B (interstitial) at a grain boundary in NiAl (CsCl prototype, symmetric tilt, Σ5 (310)[001]), 1.29 solutes per nm² of boundary / DFT (r2SCAN) / shortest B-Ni distance 2.07 Å / shortest B-Al distance 2.25 Å / expansion normal to the boundary, relative to the clean one 0.06 Å
Ni3Si [Pm-3m], boron trapped by the nickel vacancy, B with 8 Ni and 4 Si neighbors / DFT (r2SCAN) / shortest B-Ni distance 2.29 Å / shortest B-Si distance 2.57 Å / distance of B from the nearest ideal Ni site (a vacated one) 0.00 Å
B_Si substitutional defect at the (110) twin boundary of MnP-type NiSi, 2.94 solutes per nm² of boundary / DFT (r2SCAN) / shortest B-Ni distance 2.14 Å / shortest B-Si distance 2.39 Å / Bader charge of the B solute -0.25 e / expansion normal to the boundary, relative to the clean one -0.17 Å